Simulation summary

amorphous InGaZnO4 of low density (5.53 g/cm³), O atom (neighbours Zn at 1.86 Å (which has 3 O), In at 2.03 Å (4 O), In at 2.19 Å (6 O); 2.82 Å from the defect) at an O vacancy (charge +2; the missing O was bonded to 2 In and 1 Ga; nearest metals In at 2.4 Å, In at 2.5 Å, Ga at 2.9 Å, Ga at 3.0 Å and Zn at 3.1 Å), 1 eV broadening, energy scale calibrated to ZnO's measured peak / LAK with a full core hole on r2SCAN geometries (remark: not checked against measurements; a learned potential made the glass) / peak cross-section of the O K-edge absorption (1st of 3 peaks) 0.40 Mb / peak cross-section of the O K-edge absorption (2nd of 3 peaks) 0.89 Mb / peak cross-section of the O K-edge absorption (3rd of 3 peaks) 0.41 Mb
amorphous In-Ga-Zn-O (In:Ga:Zn = 2:1:1), O atom (neighbours Ga at 1.91 Å (which has 5 O), In at 2.06 Å (5 O), In at 2.09 Å (5 O)), quenched structure 1, no defects, broadening of 1 eV, energy axis shifted so the ZnO peak matches experiment / r2SCAN with a full core hole (remark: not checked against measurements; a learned potential made the glass) / peak cross-section of the O K-edge absorption (1st of 4 peaks) 0.96 Mb / peak cross-section of the O K-edge absorption (2nd of 4 peaks) 0.74 Mb / peak cross-section of the O K-edge absorption (3rd of 4 peaks) 0.62 Mb / peak cross-section of the O K-edge absorption (4th of 4 peaks) 0.42 Mb
a-InZnO (In:Zn = 1:3), O atom (neighbours Zn at 1.99 Å (which has 5 O), Zn at 2.04 Å (4 O), Zn at 2.08 Å (4 O), In at 2.19 Å (6 O)), quenched structure 4, no defects, broadening of 1 eV, energy axis shifted so the ZnO peak matches experiment / r2SCAN with a full core hole (remark: not checked against measurements; a learned potential made the glass) / peak cross-section of the O K-edge absorption (1st of 3 peaks) 0.96 Mb / peak cross-section of the O K-edge absorption (2nd of 3 peaks) 0.88 Mb / peak cross-section of the O K-edge absorption (3rd of 3 peaks) 0.49 Mb
amorphous In-Ga-Zn-O (In:Ga:Zn = 3:1:2), O atom (neighbours Zn at 1.94 Å (which has 3 O), Zn at 1.97 Å (4 O), Zn at 1.99 Å (4 O), Zn at 2.00 Å (4 O); 3.18 Å from the defect) at an O vacancy (charge 0; the missing O was bonded to 1 In, 1 Ga and 2 Zn; nearest metals Ga at 1.8 Å, Zn at 1.9 Å, Zn at 2.4 Å, In at 2.5 Å and In at 3.4 Å), broadening = 1 eV, energy calibrated to expt. ZnO peak / r2SCAN with a full core hole (remark: not checked against measurements; a learned potential made the glass) / peak cross-section of the O K-edge absorption (1st of 2 peaks) 1.23 Mb / peak cross-section of the O K-edge absorption (2nd of 2 peaks) 0.59 Mb
In2O3 in the amorphous phase, O atom (neighbours In at 2.04 Å (which has 5 O), In at 2.24 Å (5 O), In at 2.26 Å (6 O), In at 2.29 Å (7 O); 2.7 Å from the defect) at an O vacancy (charge 0; the missing O was bonded to 4 In; nearest metals In at 1.6 Å, In at 1.8 Å, In at 2.4 Å, In at 2.5 Å and In at 3.7 Å), broadening = 1 eV, energy calibrated to expt. ZnO peak / LAK with a full core hole on r2SCAN geometries (remark: not checked against measurements; a learned potential made the glass) / peak cross-section of the O K-edge absorption (1st of 4 peaks) 0.96 Mb / peak cross-section of the O K-edge absorption (2nd of 4 peaks) 0.66 Mb / peak cross-section of the O K-edge absorption (3rd of 4 peaks) 0.61 Mb / peak cross-section of the O K-edge absorption (4th of 4 peaks) 0.42 Mb
amorphous In-Ga-Zn-O (In:Ga:Zn = 5:1:3), O atom (neighbours Ga at 1.87 Å (which has 4 O), Zn at 1.98 Å (4 O), In at 2.14 Å (5 O), Zn at 2.31 Å (4 O)), quenched structure 4, no defects, broadening of 1 eV, energy axis shifted so the ZnO peak matches experiment / r2SCAN with half a core hole (remark: not checked against measurements; a learned potential made the glass) / peak cross-section of the O K-edge absorption (1st of 2 peaks) 1.39 Mb / peak cross-section of the O K-edge absorption (2nd of 2 peaks) 0.52 Mb
a-InZnO (In:Zn = 1:1), O atom (neighbours Zn at 1.97 Å (which has 4 O), In at 2.12 Å (6 O), In at 2.16 Å (6 O), Zn at 2.22 Å (5 O)), quenched structure 2, no defects, broadening of 1 eV, energy axis shifted so the ZnO peak matches experiment / LAK with a full core hole on r2SCAN geometries (remark: not checked against measurements; a learned potential made the glass) / peak cross-section of the O K-edge absorption (1st of 2 peaks) 1.26 Mb / peak cross-section of the O K-edge absorption (2nd of 2 peaks) 0.74 Mb
amorphous In-Ga-Zn oxide (In:Ga:Zn = 2:1:2), O atom (neighbours Ga at 1.87 Å (which has 4 O), Ga at 1.88 Å (4 O), Zn at 2.16 Å (5 O); 1.51 Å from the defect) at an O vacancy (charge +2; the missing O was bonded to 2 In, 1 Ga and 1 Zn; nearest metals Zn at 1.9 Å, Ga at 2.0 Å, In at 2.4 Å, In at 2.6 Å and Ga at 3.3 Å), 1 eV broadening, energy scale calibrated to ZnO's measured peak / r2SCAN with half a core hole (remark: not checked against measurements; a learned potential made the glass) / peak cross-section of the O K-edge absorption (1st of 3 peaks) 1.43 Mb / peak cross-section of the O K-edge absorption (2nd of 3 peaks) 0.67 Mb / peak cross-section of the O K-edge absorption (3rd of 3 peaks) 0.73 Mb